Relaxed structures from a DFT study of these cases:
- a 2-atom Au cluster on hydroxylated monoclinic HfO2(-111), with 2.3 terminal OH and 2.3 bridging OH per nm²
- a single Au adatom on hydroxylated monoclinic HfO2(-111), with 2.3 terminal OH and 2.3 bridging OH per nm²
- a 3-atom Au cluster on hydroxylated monoclinic HfO2(-111), with 2.3 terminal OH and 2.3 bridging OH per nm²
- a 4-atom Au cluster on hydroxylated monoclinic HfO2(-111), with 2.3 terminal OH and 2.3 bridging OH per nm²
- a 5-atom Au cluster on hydroxylated monoclinic HfO2(-111), with 2.3 terminal OH and 2.3 bridging OH per nm²
- a 6-atom Au cluster on hydroxylated monoclinic HfO2(-111), with 2.3 terminal OH and 2.3 bridging OH per nm²

They can include metastable forms and reference structures, such as a clean host or a free molecule. Learned potentials proposed many of the starting structures, and made any amorphous part.

A slab (Au6H12Hf36O78), relaxed in PBEsol with the first 45 atoms held:
132
Lattice="11.8704 0 0 -4.9449 11.0328 0 0 0 29.8" pbc="T T F"
H 5.752 0.768 2.002
H 0.146 4.445 2.002
H 6.412 8.123 2.002
O 6.536 0.736 2.554
O 0.931 4.414 2.554
O 7.197 8.091 2.554
H 7.313 2.318 2.788
H 1.708 5.995 2.788
H -3.897 9.673 2.788
O 7.826 3.063 3.194
O 2.221 6.74 3.194
O -3.384 10.418 3.194
O 10.59 0.437 3.717
O 4.985 4.115 3.717
O -0.62 7.792 3.717
O 4.18 0.523 3.891
O -1.425 4.201 3.891
O 4.84 7.878 3.891
O 1.743 1.993 4.308
Hf 9.5 2.306 4.263
O 8.008 5.67 4.308
Hf 3.895 5.984 4.263
O 2.403 9.348 4.308
Hf -1.71 9.662 4.263
Hf 6.26 0.164 4.484
O 8.253 0.694 4.527
Hf 3.756 2.563 4.467
Hf 0.655 3.842 4.484
O 2.648 4.372 4.527
Hf -1.849 6.241 4.467
Hf 6.92 7.519 4.484
O -2.957 8.05 4.527
Hf 4.416 9.918 4.467
Hf 0.508 0.409 4.787
Hf 6.773 4.087 4.787
Hf 1.168 7.764 4.787
O 5.818 2.115 5.187
O 0.212 5.793 5.187
O 6.478 9.47 5.187
O -0.556 2.245 5.378
O 5.71 5.923 5.378
O 0.105 9.6 5.378
O 8.502 3.201 5.728
O 2.897 6.879 5.728
O -2.708 10.556 5.728
O 3.706 2.782 6.43
O -1.9 6.461 6.433
O 4.364 10.133 6.434
O 6.621 0.145 6.791
O 1.015 3.843 6.784
O 7.27 7.512 6.805
O 0.208 0.301 6.939
O 6.471 3.985 6.942
O 0.869 7.651 6.941
Hf 5.501 1.973 7.284
Hf -0.116 5.652 7.282
Hf 6.141 9.339 7.301
Hf -0.264 2.288 7.537
Hf 0.395 9.638 7.548
O 4.223 0.413 7.576
O -1.391 4.093 7.564
Hf 5.995 5.971 7.585
O 4.874 7.766 7.594
O 9.641 1.683 7.709
Hf 8.505 3.495 7.746
O 4.02 5.365 7.706
O -1.582 9.034 7.69
Hf -2.695 10.856 7.738
Hf 2.907 7.177 7.759
Hf 8.373 0.12 8.002
Hf 2.761 3.8 7.981
Hf -2.851 7.476 7.99
O 1.775 1.804 8.331
O 8.028 5.477 8.348
O 2.416 9.146 8.364
O 7.239 1.956 8.495
O 1.621 5.633 8.537
O -3.967 9.315 8.513
O 4.544 2.986 8.834
O -1.066 6.643 8.847
O 5.183 10.296 8.866
O -0.233 2.667 9.546
O 6.005 6.281 9.626
O 0.363 9.916 9.576
O 8.811 3.539 9.909
O 3.223 7.189 9.94
O -2.354 10.894 9.887
O 8.029 0.009 10.077
O 2.433 3.67 10.078
O -3.182 7.353 10.091
Hf 1.495 1.699 10.466
Hf 7.74 5.35 10.486
Hf 2.109 9.046 10.502
O 0.215 0.154 10.697
O 5.601 1.381 10.749
Hf -3.576 9.354 10.732
Hf 7.602 1.925 10.814
Hf 4.506 3.186 10.794
Hf 2.014 5.625 10.762
Hf -1.123 6.885 10.8
O 0.021 5.092 10.874
O 6.336 8.775 10.921
Hf 5.154 10.61 10.856
Hf -1.255 3.477 11.027
O 6.518 3.751 10.998
O 0.902 7.446 10.986
Hf -0.594 10.83 11.07
Hf 5.006 7.223 11.161
O 9.683 1.605 11.378
O 4.054 5.186 11.408
O -1.559 8.873 11.385
O 3.91 9.059 11.458
O 3.273 1.669 11.55
O -2.34 5.332 11.562
O 0.425 2.652 12.089
O 6.745 6.312 12.083
O 1.079 10.073 12.091
H 0.996 3.334 12.529
H 1.612 10.858 12.482
O 7.316 1.254 12.7
O -3.467 10.066 12.712
O 1.788 5.035 12.829
H 6.697 5.995 12.998
H 0.962 5.363 13.225
H 8.064 1.066 13.315
H -2.852 9.579 13.288
Au 3.413 6.361 13.488
Au 6.485 10.476 13.655
Au 5.11 8.246 13.929
Au 4.237 10.69 14.838
Au 2.631 8.39 14.961
Au 1.927 10.607 16.053

A slab (Au6H12Hf36O78), relaxed in rev-vdW-DF2 with the first 45 atoms held:
132
Lattice="11.8704 0 0 -4.9449 11.0328 0 0 0 29.8" pbc="T T F"
H 5.752 0.768 2.002
H 0.146 4.445 2.002
H 6.412 8.123 2.002
O 6.536 0.736 2.554
O 0.931 4.414 2.554
O 7.197 8.091 2.554
H 7.313 2.318 2.788
H 1.708 5.995 2.788
H -3.897 9.673 2.788
O 7.826 3.063 3.194
O 2.221 6.74 3.194
O -3.384 10.418 3.194
O 10.59 0.437 3.717
O 4.985 4.115 3.717
O -0.62 7.792 3.717
O 4.18 0.523 3.891
O -1.425 4.201 3.891
O 4.84 7.878 3.891
O 1.743 1.993 4.308
Hf 9.5 2.306 4.263
O 8.008 5.67 4.308
Hf 3.895 5.984 4.263
O 2.403 9.348 4.308
Hf -1.71 9.662 4.263
Hf 6.26 0.164 4.484
O 8.253 0.694 4.527
Hf 3.756 2.563 4.467
Hf 0.655 3.842 4.484
O 2.648 4.372 4.527
Hf -1.849 6.241 4.467
Hf 6.92 7.519 4.484
O -2.957 8.05 4.527
Hf 4.416 9.918 4.467
Hf 0.508 0.409 4.787
Hf 6.773 4.087 4.787
Hf 1.168 7.764 4.787
O 5.818 2.115 5.187
O 0.212 5.793 5.187
O 6.478 9.47 5.187
O -0.556 2.245 5.378
O 5.71 5.923 5.378
O 0.105 9.6 5.378
O 8.502 3.201 5.728
O 2.897 6.879 5.728
O -2.708 10.556 5.728
O 3.699 2.776 6.444
O -1.906 6.456 6.448
O 4.36 10.133 6.45
O 6.625 0.141 6.808
O 1.019 3.841 6.798
O 7.275 7.511 6.82
O 0.203 0.294 6.96
O 6.468 3.982 6.96
O 0.866 7.647 6.96
Hf 5.501 1.975 7.306
Hf -0.114 5.655 7.304
Hf 6.142 9.341 7.324
O 4.223 0.41 7.607
Hf -0.265 2.284 7.565
O -1.391 4.091 7.592
Hf 5.994 5.968 7.612
O 4.872 7.763 7.614
Hf 0.393 9.634 7.578
O 9.64 1.672 7.729
O 4.019 5.357 7.721
O -1.586 9.025 7.7
Hf 8.504 3.49 7.765
Hf 2.906 7.17 7.778
Hf -2.697 10.848 7.757
Hf 8.368 0.106 8.036
Hf 2.758 3.788 8.01
Hf -2.853 7.464 8.021
O 1.776 1.797 8.361
O 8.027 5.473 8.379
O 2.419 9.14 8.397
O 7.235 1.951 8.529
O 1.618 5.626 8.574
O -3.973 9.307 8.557
O 4.546 2.983 8.871
O -1.06 6.638 8.891
O 5.18 10.277 8.913
O -0.243 2.646 9.59
O 0.357 9.891 9.625
O 5.999 6.285 9.669
O 8.818 3.535 9.944
O -2.346 10.887 9.924
O 3.229 7.185 9.981
O 2.428 3.656 10.126
O -3.185 7.339 10.14
O 3.076 11.03 10.134
Hf 1.495 1.686 10.514
Hf 7.741 5.349 10.535
Hf 2.115 9.033 10.549
O 0.211 0.141 10.736
O 5.596 1.361 10.776
Hf 4.502 3.178 10.846
Hf 2.015 5.611 10.825
Hf -3.579 9.341 10.792
Hf 7.595 1.925 10.867
O 0.023 5.069 10.914
Hf -1.119 6.872 10.859
Hf 5.149 10.596 10.918
O 6.51 3.755 11.029
O 6.336 8.759 11.004
Hf -1.26 3.461 11.089
O 0.908 7.434 11.061
Hf -0.603 10.819 11.132
Hf 5.002 7.201 11.235
O 9.674 1.59 11.443
O -1.553 8.855 11.448
O 4.06 5.177 11.458
O 3.901 9.044 11.549
O 3.267 1.658 11.63
O -2.342 5.317 11.641
O 0.418 2.615 12.164
O 6.751 6.299 12.164
O 1.076 10.048 12.174
H 0.992 3.26 12.639
H 1.591 10.794 12.604
O 7.284 1.385 12.79
O -3.437 10.089 12.767
O 1.794 5.048 12.901
H 6.716 5.922 13.058
H 0.963 5.35 13.309
H 8.031 1.242 13.411
H -2.832 9.602 13.353
Au 3.428 6.379 13.628
Au 6.496 10.554 13.747
Au 5.14 8.276 14.085
Au 4.217 10.793 14.911
Au 2.565 8.49 14.991
Au 1.788 10.764 15.984
